Calculated properties

[PBEsol+SOC] Pu2O2S (space group P-3m1), N substituting for S, 1 in 6 (remark: doubtful: the moment doesn't fit the electron count, so bands are partly filled on this k-mesh): net spin magnetic moment per cell = 54.64 μ_B, max. atomic spin moment m_s = 4.526 μ_B, maximum absolute local orbital moment = 2.088 μ_B
[r2SCAN] ordered Cs0.5K0.5O (space group C2/c), neutral Cs vacancy, 32-atom cell: net spin magnetic moment per cell = 1 μ_B
[mBJ] ilmenite-type ZnSiO3 (space group R-3), Fe at the Si position, 1 in 8: net spin magnetic moment per cell = 2 μ_B, max. atomic spin moment m_s = 1.704 μ_B
[r2SCAN] In2NP (space group Pmm2), neutral In vacancy (next to 4 P), 24-atom cell (remark: doubtful): net spin magnetic moment per cell = 0.231 μ_B, max. atomic spin moment m_s = 0.035 μ_B
[r2SCAN+D3(BJ)] ordered TiBr0.5I2.5 (space group Amm2), Cl at the I position (site 3 of 3), 1 in 20 (remark: doubtful): net spin magnetic moment per cell = 8 μ_B
[rVV10] In7GaTe3Se5 (space group P3m1), As substituting for Se (site 2 of 5), 1 in 15 (remark: doubtful): net spin magnetic moment per cell = 0.332 μ_B, max. atomic spin moment m_s = 0.049 μ_B
[LDA] delafossite ScCuO2 (space group R-3m), Hf at the Cu position, 1 in 7 (remark: doubtful): net spin magnetic moment per cell = 0.012 μ_B, max. atomic spin moment m_s = 0.004 μ_B
[r2SCAN+D3(BJ)-ATM] Ga2SeTe2 (space group Cc), P substituting for Se, 1 in 6: net spin magnetic moment per cell = 1 μ_B, max. atomic spin moment m_s = 0.446 μ_B
[PBEsol] Mg2ZnWO6 (space group R3), Ag at the Mg position (site 2 of 2), 1 in 8: net spin magnetic moment per cell = 1 μ_B, max. atomic spin moment m_s = 0.410 μ_B
[r2SCAN] PdF4 (space group Fdd2), O substituting for F (1-fold site), 3.12% O: net spin magnetic moment per cell = 1 μ_B, max. atomic spin moment m_s = 0.846 μ_B
[LDA] AgAlTe2 (space group I-42d), Hf substituting for Al, 1 in 10 (remark: doubtful: the moment doesn't fit the electron count, so bands are partly filled on this k-mesh): net spin magnetic moment per cell = 0.750 μ_B, max. atomic spin moment m_s = 0.351 μ_B
[LAK] orthorhombic CuGeO3, C at the Ge position, 1 in 6 (remark: not the ground state): net spin magnetic moment per cell = 6 μ_B, max. atomic spin moment m_s = 0.711 μ_B